Computed values

AlCoFe7Sn (#160) / r2SCAN meta-GGA / formation energy from the elements: 0.0 eV per atom
Mn2AlO2F3 (P-1) / r2SCAN+U / crystal density: 3.92 g/cm³ / energy relative to the most stable decomposition products: 49 meV/atom
AgNiPS4 (P1) / r2SCAN+rVV10 / formation energy from the elements: -0.3 eV per atom
Mg3O4V (#65) / r2SCAN meta-GGA / K0: 173 GPa
C2CoNiPr2 (#141) / r2SCAN meta-GGA / atomic volume: 17 A^3/atom
O5SiTe (#62) / r2SCAN+rVV10 / crystal density: 4.66 g/cm³ / energy relative to the most stable decomposition products: 41 meV/atom / energy of cohesion: 4.93 eV per atom
cobalt oxide hydroxide (CoO(OH)) (#31), (0 0 1)-oriented surface, treated as non-magnetic / r2SCAN+rVV10 / specific surface energy: 1.6 J/m²
Nb4Si (P4/nbm) / r2SCAN meta-GGA / atomic volume: 17 A^3/atom
Cu2O3Zr (#8) / r2SCAN meta-GGA / formation energy from the elements: -2.0 eV per atom
Mn4NiPt3 (#139) / r2SCAN meta-GGA / formation energy from the elements: -0.6 eV per atom
silver metasilicate (Ag2SiO3) (#39) / DD-r2SCANH with spin-orbit coupling / calculated VBM–CBM gap: 2.8 eV
BaIr3La5 (#11) / r2SCAN meta-GGA / crystal density: 7.74 g/cm³ / energy relative to the most stable decomposition products: 91 meV/atom / energy of cohesion: 5.34 eV per atom / N(EF): 0.75 per eV per atom
Si5Y2 (#11) / r2SCAN meta-GGA / atomic volume: 20 A^3/atom
CuRb2S2 (#71) / r2SCAN+rVV10 / rigidity modulus: 15 GPa / Young's modulus: 40 GPa
FeGa (1 0 1) (#123) / r2SCAN meta-GGA / specific surface energy: 1.2 J/m²
Ag2O6SbTa (1 1 -1) (#15) / r2SCAN meta-GGA / specific surface energy: 0.8 J/m²
Co3Rh4Sb (#123) / r2SCAN meta-GGA / atomic volume: 14 A^3/atom
CCuFe (#164) / r2SCAN meta-GGA (remark: the magnetic order is undecided) / highest magnetic moment on any atom: 2.85 μ_B / Js: 0.95 T / magnitude of the spin polarization at the Fermi level: 51 % / energetic preference for ferromagnetism over the lowest-lying alternative ordering: 0.0 meV per magnetic atom
TiNb3Se6 (P6322) / r2SCAN+rVV10 (remark: the magnetic order is undecided) / net magnetization: 0.1 μ_B/atom
RhRu2O6 (C2/m) / r2SCAN meta-GGA / formation energy from the elements: -1.1 eV per atom
MoO6RuSc (#113) / r2SCAN meta-GGA / atomic volume: 11 A^3/atom
FeMn2MoZr2 (#63) / r2SCAN meta-GGA / formation energy from the elements: -0.1 eV per atom
AlO4W (#2) / r2SCAN+U / net magnetization: 0.0 μ_B/atom
N3Zn5 (#166) / r2SCAN+rVV10 / net magnetization: 0.0 μ_B/atom